formula  space group  system  theory  remark  result
rhombohedral Y3AlO6  R3, rhombohedral  -  WC  doubtful: it includes the strain energy of another functional's geometry  energy of formation -3.42 eV/atom
orthorhombic FePtPd3Ni3  Pmm2, orthorhombic  -  DFT-PBEsol  -  net moment 0.80 μB/atom
Pb4ZnS4Te  I4/m  -  MACE-MPA-0 (machine-learned potential)  -  energy of formation -0.43 eV/atom
rhombohedral Mo3Co3Cu  R3m, rhombohedral  under 4 GPa pressure  DFT-PBEsol  -  lattice constant a 2.624 Å; lattice constant c 44.28 Å; density 9.964 g/cm³; mean distance to the nearest neighbour 2.531 Å; shortest distance from Mo to its first shell of neighbours 2.528 Å; longest distance from Mo to its first shell of neighbours 2.919 Å
rhombohedral Bi2In2Se3Te3  R3m, rhombohedral  -  DFT-PBEsol  doubtful: it includes the strain energy of another functional's geometry  energy of formation -0.34 eV/atom
tetragonal Hf4MnPd3  P4/mmm, tetragonal  -  hybrid DFT (HSE06)  -  elastic constant C33 248.6 GPa; elastic constant C44 50.05 GPa; Poisson's ratio (Hill average) 0.360; longitudinal speed of sound in a polycrystal 4.181 km/s; transverse speed of sound in a polycrystal 1.954 km/s; elastic Debye temperature 251.8 K
cubic Pd2Si  Fm-3m, cubic  -  PET-OMat-S (machine-learned potential)  -  shear modulus (Hill average) 35.36 GPa; Young's modulus (Hill average) 98.68 GPa; elastic constant C11 195.5 GPa; elastic constant C12 137.7 GPa; elastic constant C44 40.47 GPa; Poisson's ratio (Hill average) 0.395
tetragonal Ba2FePbS6  P4/mmm, tetragonal  -  SCAN  -  net moment 0.41 μB/atom
Pt2Pd3Si4  P3m1  -  DFT-PBEsol  -  volume 15.9 Å³/atom
hexagonal Sc3CoCd  P63/mmc, hexagonal  -  SCAN  -  density of states within about 0.2 eV of the Fermi level 1.106 states/eV per atom
monoclinic Yb4SiSe3  P2/c, monoclinic  -  SG4  doubtful  density of states within about 0.4 eV of the Fermi level 0.555 states/eV per atom
trigonal CsSrBiBr6  P-31c, trigonal  constrained to the CsCaBiBr6 lattice  LAK  -  calculated band gap 4.31 eV